DFT results

[hybrid DFT (HSE06)] Ba₃TaAs₃Se (R3m, #160): calculated band gap = 1.2 eV